Calculated properties

When Se7O6F30 in R-3 is calculated with rVV10, the heat of formation is -1.35 eV atom⁻¹.
When Cs2LiIrO6 in Fm-3m is calculated with DFT (r2SCAN), the heat of formation is -1.09 eV atom⁻¹.
When SrHOCl in P6_3mc is calculated with SevenNet-0 (machine-learned potential), the heat of formation is -2.20 eV atom⁻¹.
When FeSiO3 (phase not stated) is measured, the formation enthalpy is -1196.2 kJ/mol (298 K). We ran rev-vdW-DF2 on FeSiO3 in Pmma (remark: doubtful: it relaxed to a cell whose proportions differ from the given one's by over 8%) and found that its heat of formation is -2.04 eV atom⁻¹.
We ran hybrid DFT (HSE06) on Ge5Si4C in Imm2 (remark: doubtful: it includes the strain energy of another functional's geometry) and found that its heat of formation is 0.23 eV atom⁻¹.
We ran hybrid DFT (HSE06) on LuNi4Ga2Al in R-3m and found that its heat of formation is -0.54 eV atom⁻¹.
We ran SevenNet-l3i5 (machine-learned potential) on La5As4Bi in R-3m and found that its heat of formation is -1.49 eV atom⁻¹.
We ran rSCAN on Tl2MnF5 in P4/mmm (remark: doubtful: it includes the strain energy of another functional's geometry) and found that its heat of formation is -2.44 eV atom⁻¹.
When Ga2BAs2Sb in P3m1 is calculated with DFT (PBEsol), the heat of formation is 0.06 eV atom⁻¹.
We ran DFT (r2SCAN) on Sn3SSeTe in Imm2 and found that its heat of formation is -0.33 eV atom⁻¹.
When Mg2Ge3 in C2/m is calculated with DFT (PBEsol), the heat of formation is -0.02 eV atom⁻¹.
We ran r2SCAN+rVV10 on Cd2Ti2SnO8 in C2/m and found that its heat of formation is -2.40 eV atom⁻¹.